DFT results

r2SCAN+rVV10 predicts that gallium incorporated on the platinum sublattice (site 1 of 2) in Pt₂Al (Pnma) (1 in every 16 substituted) (remark: doubtful: it includes the strain energy of another functional's geometry) has an energy of substitution of 0.27 eV.
r²SCAN predicts that cadmium incorporated on the gallium sublattice in Pt₅GaP (P4/mmm) (1 in every 4 substituted) has an energy of substitution of 0.44 eV.
HSE06 gives gallium incorporated on the boron sublattice in Al₆BAs₇ (R3m) (1 in every 4 substituted) (remark: doubtful: it includes the strain energy of another functional's geometry) an energy of substitution of -2.49 eV.
LDA gives manganese incorporated on the iron sublattice in FeAl₆ (Cmcm) (1 in every 4 substituted) (remark: doubtful: it includes the strain energy of another functional's geometry) an energy of substitution of 0.21 eV.
HSE06 predicts that tin incorporated on the germanium sublattice (site 1 of 2) in SrMgRh₂Ge₂ (P4mm) (1 in every 8 substituted) (remark: doubtful: it includes the strain energy of another functional's geometry) has an energy of substitution of 0.30 eV.
PBEsol predicts that S substituting for Si in Ca3SiO (Imma) (1 in 6) has an energy of substitution of -0.61 eV.
LDA gives strontium incorporated on the molybdenum sublattice in MoAl₅ (C2/c) (1 in every 6 substituted) (remark: doubtful: it includes the strain energy of another functional's geometry) an energy of substitution of 3.60 eV.
r2SCAN+rVV10 gives Cr substituting for Ti in rock-salt TiN (Fm-3m) (1 in 16) an energy of substitution of 2.54 eV.
vdW-DF-cx gives gallium incorporated on the silicon sublattice (3-fold site) in ScRhNiSi₃ (C2/m) (1 in every 24 substituted) (remark: doubtful: it includes the strain energy of another functional's geometry) an energy of substitution of 0.31 eV.
GAM predicts that niobium incorporated on the titanium sublattice in anti-CdI2-type dititanium monoxide (1 in every 18 substituted) (remark: doubtful: it includes the strain energy of another functional's geometry) has an energy of substitution of 1.09 eV.
MACE-MPA-0 (machine-learned potential) gives arsenic incorporated on the phosphorus sublattice in RbPS₃ (Immm) (1 in every 8 substituted) an energy of substitution of 1.12 eV.
PBEsol predicts that iron incorporated on the nickel sublattice in ScRhNiZn (F4̄3m) (1 in every 8 substituted) has an energy of substitution of 0.88 eV.